Relaxed structures from a DFT study of F on O's site next to a vacancy of In in In2O3 (Ia-3)

They can include metastable forms and reference structures, such as a clean host or a free molecule. Learned potentials proposed many of the starting structures, and made any amorphous part.

A periodic cell (FIn63O95, net moment 2 μB), relaxed in HSE06:
159
Lattice="0 -10.157 -10.157 0 -10.157 10.157 -10.157 0 10.157" pbc="T T T"
In -2.182 -10.151 -7.616
O -0.959 -11.569 -6.459
O -1.412 -8.792 -6.07
In -2.508 -12.294 -5.054
O -1.572 -13.978 -4.156
O -3.683 -8.79 -4.112
O -1.45 -10.965 -3.797
O -4.138 -11.569 -3.726
O -0.974 -6.495 -3.743
In -2.195 -15.232 -2.511
In -2.886 -10.148 -2.535
In -2.195 -5.077 -2.546
In -5.089 -12.692 -2.19
In -0.009 -7.627 -2.207
O -3.773 -14.267 -1.423
O -6.428 -11.126 -1.414
O -1.336 -9.193 -1.397
O -0.97 -3.664 -1.352
O -1.039 -13.889 -1.284
O -4.106 -8.732 -1.343
O -1.413 -16.609 -0.963
O -3.665 -11.492 -0.965
O -1.425 -6.429 -0.979
In -2.541 -13.028 -0.015
In -7.623 -12.352 -0.001
In -5.082 -10.156 0.004
In -0.016 -10.11 0.048
In -2.548 -7.956 0.001
In -5.072 -5.087 0.007
In 0 -5.088 -0.009
In -2.541 -2.887 -0.002
O -3.659 -16.579 0.965
O -1.407 -11.487 0.969
O -6.498 -8.811 0.975
O -3.657 -6.422 0.98
O -1.428 -1.345 0.95
O -0.965 -18.895 1.333
O -4.101 -13.81 1.341
O -6.051 -11.581 1.345
O -1.331 -14.257 1.431
O -8.812 -11.128 1.41
O -3.736 -9.184 1.425
O -0.985 -8.713 1.367
O -6.42 -6.05 1.427
O -1.348 -4.118 1.405
O -4.104 -3.662 1.372
In -5.077 -7.616 2.206
In -0.003 -2.543 2.177
In -2.888 -15.232 2.536
In -7.278 -10.161 2.543
In -2.866 -5.084 2.546
In -2.203 -10.151 2.553
In -5.089 -12.705 2.887
In -10.156 -7.616 2.879
In -5.057 -2.526 2.902
O -1.339 -16.188 3.647
O -8.808 -9.168 3.644
O -4.104 -16.65 3.728
O -6.43 -14.262 3.662
O -9.205 -13.816 3.704
O -0.971 -11.577 3.729
O -3.736 -11.128 3.662
O -6.045 -8.735 3.738
O -4.101 -6.486 3.743
O -1.336 -6.044 3.672
O -6.392 -4.101 3.66
O -3.732 -0.965 3.663
O -3.66 -13.889 4.104
O -6.493 -11.508 4.101
O -1.42 -8.811 4.116
O -8.73 -6.409 4.103
O -3.612 -3.725 4.143
In -5.082 -20.306 5.084
In -2.538 -17.431 5.072
In -10.147 -15.211 5.099
In -5.085 -15.231 5.077
In -7.66 -13.037 5.109
In -2.544 -12.353 5.077
In -10.13 -10.181 5.083
In -5.082 -10.157 5.081
In -0.002 -10.159 5.079
In -7.616 -7.955 5.074
In -2.529 -7.267 5.094
In -5.065 -5.077 5.099
In -7.61 -2.881 5.084
O -6.472 -16.599 6.041
O -1.417 -13.888 6.041
O -8.586 -11.363 5.975
O -3.649 -8.815 6.048
O -6.498 -6.414 6.046
O -8.697 -14.409 6.358
O -6.026 -13.814 6.435
O -4.113 -11.576 6.427
O -9.175 -8.697 6.417
O -0.971 -6.498 6.434
O -6.051 -3.658 6.423
O -6.434 -19.348 6.498
O -3.728 -16.193 6.494
O -1.348 -11.132 6.495
O -6.396 -9.166 6.505
O -3.735 -6.058 6.518
O -8.812 -4.111 6.498
In -5.077 -17.769 7.267
In -0.001 -12.698 7.269
In -5.073 -7.614 7.275
In -7.275 -15.245 7.611
In -7.954 -10.155 7.569
In -2.887 -10.159 7.614
In -7.278 -5.086 7.617
In -10.153 -17.779 7.96
In -5.083 -12.702 7.965
O -8.805 -16.22 8.744
O -1.349 -9.194 8.73
O -8.817 -6.077 8.728
O -6.045 -16.656 8.815
O -3.729 -14.268 8.753
O -6.484 -11.145 8.755
O -4.114 -8.743 8.816
O -6.058 -6.507 8.815
O -9.19 -1.422 8.805
F -9.19 -11.588 8.887
O -8.737 -18.974 9.184
O -6.487 -13.901 9.201
O -3.685 -11.506 9.186
O -8.737 -8.87 9.173
O -6.515 -3.738 9.183
In -10.141 -15.236 10.144
In -0.002 -10.16 10.15
In -7.616 -17.435 10.157
In -7.562 -12.38 10.208
In -5.086 -10.15 10.153
In -2.542 -7.974 10.162
In -7.624 -7.287 10.15
In -5.09 -5.079 10.159
O -8.727 -13.885 11.13
O -6.504 -8.816 11.124
O -8.74 -3.743 11.11
O -9.184 -16.644 11.501
O -6.026 -11.571 11.518
O -8.798 -11.129 11.545
O -9.188 -6.513 11.485
O -3.737 -9.189 11.58
O -6.427 -6.052 11.576
In -10.154 -12.691 12.351
In -5.078 -7.612 12.351
In -7.951 -15.235 12.703
In -7.27 -10.151 12.702
In -7.968 -5.076 12.699
In -10.153 -7.607 13.055
O -8.816 -9.202 13.81
O -9.167 -13.806 13.887
O -6.05 -8.735 13.886
O -8.734 -6.44 14.243
O -6.498 -11.499 14.264
In -10.154 -15.232 15.231
In -7.618 -7.958 15.232
O -8.737 -11.503 16.203
O -9.19 -8.737 16.575
In -7.964 -10.159 17.773

A periodic cell (FIn63O95, charge -1, net moment 1 μB), relaxed in HSE06:
159
Lattice="0 -10.157 -10.157 0 -10.157 10.157 -10.157 0 10.157" pbc="T T T"
In -2.186 -10.15 -7.613
O -0.95 -11.575 -6.412
O -1.418 -8.818 -6.042
In -2.54 -12.349 -5.086
In -5.075 -10.157 -5.076
O -1.44 -13.917 -4.135
O -3.681 -8.807 -4.124
O -4.097 -11.577 -3.737
O -1.333 -11.157 -3.658
O -0.949 -6.485 -3.724
In -0.039 -12.733 -2.93
In -2.203 -15.245 -2.544
In -2.88 -10.152 -2.54
In -2.176 -5.073 -2.527
In -0.004 -17.784 -2.204
In -5.074 -12.698 -2.2
O -1.485 -8.995 -1.578
O -3.724 -14.267 -1.419
O -0.961 -13.81 -1.373
O -6.435 -11.138 -1.425
O -4.22 -8.754 -1.352
O -0.97 -3.615 -1.333
O -1.427 -16.589 -0.994
O -3.672 -11.506 -0.984
O -1.418 -6.349 -0.944
In -2.596 -7.945 -0.132
In -0.001 -15.255 -0.012
In -2.537 -13.04 0.013
In -7.617 -12.354 -0.007
In -5.083 -10.177 0
In -5.078 -5.076 0
In -2.54 -2.877 0
O -3.666 -6.431 0.945
O -3.661 -16.59 0.967
O -6.498 -8.825 0.969
O -1.421 -1.34 0.978
O -1.558 -11.625 1.129
O -0.965 -18.896 1.344
O -4.093 -3.672 1.347
O -1.341 -14.346 1.391
O -4.128 -13.841 1.356
O -6.049 -11.586 1.352
O -8.81 -11.129 1.411
O -3.712 -9.18 1.404
O -1.113 -8.569 1.394
O -6.42 -6.059 1.42
O -1.333 -4.095 1.435
In -0.011 -12.665 2.156
In -5.067 -7.627 2.178
In -2.877 -15.246 2.537
In -2.219 -10.251 2.508
In -7.271 -10.16 2.535
In -2.877 -5.089 2.52
In -5.079 -12.711 2.89
In -10.154 -7.624 2.887
In -5.054 -2.542 2.899
O -8.81 -9.202 3.64
O -6.424 -4.11 3.642
O -4.106 -16.658 3.741
O -1.345 -16.221 3.668
O -6.419 -14.265 3.676
O -9.177 -13.801 3.747
O -3.763 -11.142 3.676
O -6.04 -8.738 3.725
O -4.1 -6.497 3.716
O -1.332 -6.041 3.656
O -3.711 -0.967 3.666
O -0.968 -11.589 3.796
O -1.438 -8.812 4.015
O -3.653 -13.898 4.119
O -6.52 -11.502 4.117
O -8.732 -6.428 4.094
O -3.651 -3.74 4.104
In -2.522 -17.431 5.105
In -5.068 -15.237 5.089
In -7.616 -13.033 5.102
In -2.54 -12.355 5.094
In -10.148 -10.154 5.092
In -5.077 -10.158 5.077
In -0.007 -10.162 5.061
In -7.615 -7.962 5.064
In -2.54 -7.279 5.053
In -10.155 -5.08 5.077
In -5.086 -5.078 5.066
In -7.631 -2.885 5.05
O -3.636 -8.813 6.039
O -6.499 -6.421 6.036
O -6.502 -16.574 6.052
O -1.42 -13.888 6.061
O -8.731 -11.5 6.144
O -6.055 -13.814 6.44
O -4.118 -11.577 6.434
O -9.185 -8.73 6.359
O -0.973 -6.513 6.404
O -6.047 -3.658 6.415
O -6.44 -19.346 6.494
O -3.73 -16.204 6.513
O -8.819 -14.271 6.497
O -1.346 -11.113 6.514
O -6.392 -9.182 6.483
O -3.734 -6.05 6.479
O -8.807 -4.095 6.486
In -5.096 -17.772 7.261
In 0.001 -12.691 7.267
In -5.075 -7.608 7.263
In -7.275 -15.225 7.635
In -2.885 -10.155 7.621
In -7.937 -10.09 7.641
In -7.275 -5.071 7.616
In -5.093 -12.684 7.983
In -10.14 -7.654 7.992
O -8.818 -16.222 8.716
O -3.736 -14.254 8.734
O -1.345 -9.187 8.744
O -6.059 -16.64 8.809
F -9.09 -11.785 8.806
O -6.464 -11.134 8.774
O -4.107 -8.731 8.804
O -6.026 -6.478 8.797
O -8.811 -5.985 8.755
O -9.187 -1.419 8.81
O -8.601 -8.719 9.026
O -8.734 -18.975 9.176
O -6.494 -13.878 9.213
O -3.662 -11.49 9.187
O -6.491 -3.728 9.186
In -7.613 -7.288 10.133
In -7.614 -17.438 10.154
In -5.073 -10.137 10.159
In -2.536 -7.962 10.161
In -10.149 -5.062 10.16
In -5.076 -5.081 10.155
In -10.155 -0.001 10.156
In -7.558 -12.36 10.293
O -8.734 -13.961 11.09
O -6.483 -8.81 11.144
O -8.726 -3.727 11.144
O -9.182 -16.698 11.487
O -5.927 -11.559 11.516
O -9.177 -6.505 11.512
O -3.718 -9.177 11.581
O -6.423 -6.05 11.572
O -8.66 -11.322 11.745
In -5.078 -7.617 12.356
In -10.15 -2.533 12.357
In -7.979 -15.24 12.68
In -7.268 -10.164 12.706
In -7.944 -5.069 12.691
In -10.104 -7.579 13.082
O -8.817 -9.159 13.823
O -9.205 -13.832 13.875
O -6.052 -8.738 13.898
O -6.468 -11.509 14.288
O -8.709 -6.397 14.284
In -7.611 -7.965 15.244
In -10.154 -5.078 15.232
O -8.737 -11.497 16.197
O -9.204 -8.741 16.567
In -7.968 -10.165 17.768

A periodic cell (FIn63O95, charge -2), relaxed in HSE06:
159
Lattice="0 -10.157 -10.157 0 -10.157 10.157 -10.157 0 10.157" pbc="T T T"
In -2.184 -10.159 -7.598
In -0.001 -7.626 -7.27
O -0.952 -11.575 -6.468
O -1.409 -8.793 -6.073
In -5.073 -10.164 -5.074
In -0.004 -5.083 -5.08
In -0.015 -15.165 -5.042
In -2.48 -12.348 -5.023
O -1.614 -14.053 -4.263
O -3.701 -8.782 -4.118
O -1.485 -10.924 -3.826
O -4.164 -11.581 -3.721
O -0.973 -6.497 -3.729
In -2.137 -15.14 -2.549
In -2.88 -10.164 -2.55
In -2.193 -5.08 -2.546
In -0.007 -17.769 -2.189
In -5.085 -12.699 -2.189
In -0.007 -7.632 -2.2
O -3.792 -14.266 -1.441
O -6.431 -11.126 -1.413
O -1.336 -9.186 -1.385
O -0.969 -3.665 -1.351
O -4.102 -8.735 -1.346
O -1.042 -13.881 -1.236
O -1.418 -16.627 -0.968
O -3.659 -11.491 -0.955
O -1.425 -6.426 -0.972
In -0.023 -15.217 -0.014
In -2.515 -13.045 -0.021
In -7.622 -12.353 -0.003
In -5.077 -10.16 0.002
In -2.55 -7.957 0.003
In -5.076 -5.088 -0.002
In -0.001 -5.088 -0.002
In -2.547 -2.89 -0.002
In -0.017 -10.112 0.051
O -1.43 -1.35 0.945
O -3.659 -16.579 0.972
O -1.407 -11.475 0.982
O -6.499 -8.811 0.974
O -3.66 -6.42 0.978
O -0.965 -18.905 1.336
O -4.101 -13.811 1.339
O -6.049 -11.581 1.335
O -4.118 -3.656 1.332
O -8.809 -11.128 1.406
O -3.736 -9.181 1.427
O -0.982 -8.705 1.37
O -6.426 -6.052 1.422
O -1.355 -4.118 1.405
O -1.329 -14.247 1.509
In -0.004 -12.695 2.204
In -5.08 -7.612 2.204
In -0.004 -2.544 2.179
In -2.882 -15.227 2.547
In -7.275 -10.17 2.552
In -2.195 -10.143 2.557
In -2.884 -5.064 2.562
In -5.086 -12.707 2.885
In -0.001 -7.593 2.906
In -5.063 -2.531 2.9
O -8.805 -9.174 3.649
O -1.341 -6.053 3.645
O -4.106 -16.648 3.729
O -1.345 -16.204 3.672
O -6.418 -14.268 3.66
O -9.187 -13.805 3.688
O -0.962 -11.569 3.742
O -3.722 -11.124 3.66
O -6.045 -8.734 3.737
O -4.106 -6.496 3.743
O -6.432 -4.11 3.658
O -3.732 -0.961 3.665
O -3.653 -13.884 4.111
O -6.463 -11.517 4.085
O -1.418 -8.81 4.123
O -8.735 -6.415 4.11
O -3.696 -3.708 4.077
In -2.537 -17.443 5.074
In -5.083 -15.227 5.08
In -7.666 -13.028 5.135
In -2.54 -12.348 5.076
In -10.131 -10.212 5.113
In -5.081 -10.157 5.078
In 0 -10.151 5.086
In -7.616 -7.959 5.078
In -2.516 -7.241 5.106
In -5.053 -5.06 5.094
In -7.616 -2.891 5.078
O -6.455 -16.613 6.035
O -1.421 -13.888 6.045
O -8.55 -11.337 5.967
O -3.638 -8.814 6.041
O -6.499 -6.409 6.039
O -8.659 -14.445 6.327
O -5.992 -13.814 6.438
O -4.105 -11.567 6.428
O -9.168 -8.683 6.425
O -0.955 -6.524 6.429
O -6.069 -3.66 6.423
O -6.438 -19.356 6.493
O -3.72 -16.195 6.494
O -1.344 -11.134 6.499
O -6.379 -9.154 6.509
O -3.733 -6.05 6.52
O -8.823 -4.118 6.506
In -5.077 -17.775 7.263
In 0 -12.701 7.269
In -5.055 -7.596 7.266
In -7.283 -15.246 7.598
In -7.946 -10.16 7.558
In -2.887 -10.152 7.61
In -7.276 -5.089 7.613
In -5.081 -12.702 7.963
O -3.725 -14.269 8.74
O -1.347 -9.217 8.73
O -8.817 -6.077 8.729
O -6.045 -16.658 8.809
O -8.802 -16.221 8.759
O -6.478 -11.144 8.758
O -4.114 -8.742 8.814
O -6.058 -6.509 8.814
O -9.19 -1.426 8.804
F -9.18 -11.582 8.898
O -8.737 -18.979 9.189
O -6.49 -13.899 9.197
O -3.685 -11.506 9.183
O -8.731 -8.872 9.178
O -6.527 -3.742 9.183
In -5.076 -5.074 10.149
In -7.628 -17.427 10.161
In -7.564 -12.384 10.211
In -0.005 -10.163 10.152
In -5.082 -10.148 10.153
In -2.534 -7.968 10.156
In -7.621 -7.282 10.15
O -8.722 -13.88 11.145
O -6.502 -8.813 11.123
O -8.743 -3.744 11.103
O -9.198 -16.642 11.508
O -6.028 -11.566 11.515
O -9.185 -6.512 11.482
O -8.799 -11.125 11.552
O -3.733 -9.188 11.576
O -6.426 -6.048 11.571
In -5.075 -7.609 12.351
In -7.968 -15.237 12.703
In -7.269 -10.15 12.704
In -7.965 -5.073 12.712
O -8.816 -9.201 13.811
O -9.187 -13.807 13.905
O -6.049 -8.736 13.883
O -8.735 -6.44 14.237
O -6.511 -11.5 14.26
In -7.62 -7.953 15.232
O -8.738 -11.51 16.205
O -9.184 -8.744 16.583
In -7.965 -10.158 17.773
